Computed values

thermal atomic layer deposition of Mo3Si from MoCl5 followed by SiH4 on the Si-terminated Mo3Si(110) surface, doses: 10 Pa for 2 s then 100 Pa for 10 s, with 5 s purges
functional: a mean-field microkinetic model on optB88-vdW//rev-vdW-DF2 (worse than guessing on published processes)
remark: this model missed its lab check; some by-products' volatility is assumed; self-limited growth, off the film's composition; the amount may depend on the film's assumed reach
net Mo growth per cycle (300 °C): 2.3 atoms/nm²
net Si growth per cycle (300 °C): 4.5 atoms/nm²

thermal ALD of molybdenum on Mo(110) with Mo(CO)6 as the precursor and 1,3-cyclohexadiene as the co-reactant, doses: 10 Pa for 2 s then 100 Pa for 10 s, with 5 s purges, chd: 1,3-cyclohexadiene
functional: a mean-field microkinetic model on RPBE//rev-vdW-DF2 (worse than guessing on published processes)
remark: this model missed its lab check; the model has no sink for the precursor's carbon, so any that stays limits growth; saturation is unsure, as dense layers rebuild the surface; unlimited, CVD-like growth from an endless supply of gas, with solid Mo2C favoured
net Mo growth per cycle (200 °C): 17000 atoms/nm²
net Mo growth per cycle (300 °C): 2500 atoms/nm²
net Mo growth per cycle (400 °C): 650 atoms/nm²

thermal ALD of MoSi2 on Si-terminated tetragonal MoSi2(112) from MoCl4, then SiH3CH3, doses: 10 Pa for 2 s then 100 Pa for 10 s, with 5 s purges
functional: a mean-field microkinetic model on optB88-vdW//rev-vdW-DF2 (worse than guessing on published processes)
remark: this model missed its lab check; some by-products' volatility is assumed; saturation is unsure, as dense layers rebuild the surface; no growth of MoSi2, with solid C favoured; that may be false, as this functional puts deposition too far uphill
net Mo growth per cycle (100 °C): 0.00 atoms/nm²
net Si growth per cycle (100 °C): 0.00 atoms/nm²
net Mo growth per cycle (200 °C): 0.00 atoms/nm²
net Si growth per cycle (200 °C): 0.00 atoms/nm²